- TiZrGeSi₃ (space group C2), (100)-oriented surface, 8.7 Å film: GGA-PBEsol electronic density of states near the Fermi level (within about 0.2 eV) 0.473 states/eV per atom
- NiCoSi₂ (space group Pmn2₁), (010)-oriented surface, 10.3 Å film: r²SCAN electronic density of states near the Fermi level (within about 0.2 eV) 0.655 states/eV per atom
- CoMnP (space group Pnma), (010)-oriented surface, 6.8 Å film: GGA-PBEsol electronic density of states near the Fermi level (within about 0.2 eV) 0.658 states/eV per atom, DOS spin polarization near E_F -16.29 %, maximum atom-resolved spin moment 3.172 μB
- SnZrS₂Se₂ (space group Pm), isolated sheet, 1 layer: LDA electronic density of states near the Fermi level (within about 0.2 eV) 0.191 states/eV per atom
- TiCrC2 (space group R-3m), (11-20) surface, 4.4 Å film: GGA-PBEsol (remark: doubtful) electronic density of states near the Fermi level (within about 0.2 eV) 0.596 states/eV per atom
- Ti₂GeSi₃ (space group P2/c), (001)-oriented surface, 6.4 Å film: rev-vdW-DF2 electronic density of states near the Fermi level (within about 0.2 eV) 0.803 states/eV per atom
- manganese disilicide (MnSi₂) (space group I4/mcm), (101)-oriented surface, 3.6 Å film: PW91 (remark: doubtful) electronic density of states near the Fermi level (within about 0.2 eV) 0.832 states/eV per atom
- cubic copper diselenide, (001)-oriented surface, 12.1 Å film: LDA electronic density of states near the Fermi level (within about 0.2 eV) 0.559 states/eV per atom
- beta-manganese dioxide, (100)-oriented surface, 6.7 Å film: PW91 (remark: not the ground state) electronic density of states near the Fermi level (within about 0.2 eV) 0.340 states/eV per atom, DOS spin polarization near E_F 99.55 %, maximum atom-resolved spin moment 2.930 μB
- BiRuO3 (space group R3c), (11-20) surface, 5.8 Å film: RPBE electronic density of states near the Fermi level (within about 0.2 eV) 0.657 states/eV per atom
- Mo₂W (space group Fmmm), (001)-oriented surface, 20.2 Å film: LDA (VWN) electronic density of states near the Fermi level (within about 0.2 eV) 0.742 states/eV per atom
- W4Re (space group C2/m): GGA-PBE electronic density of states near the Fermi level (within about 0.2 eV) 0.710 states/eV per atom
- rock-salt hafnium nitride (space group Fm3̄m): GGA-PBE electronic density of states near the Fermi level (within about 0.2 eV) 0.299 states/eV per atom, average band velocity magnitude at E_F 11.00 10⁵ m/s
- BaSrSi4 (space group I-4m2): GGA-PBEsol electronic density of states near the Fermi level (within about 0.2 eV) 0.292 states/eV per atom
- CuAl2S4 (space group R3m): vdW-DF-cx electronic density of states near the Fermi level (within about 0.2 eV) 0.258 states/eV per atom
- AlB2-type ZrB2 (space group P6/mmm), (11-20) surface, 7.9 Å film: GGA-PBEsol electronic density of states near the Fermi level (within about 0.2 eV) 0.436 states/eV per atom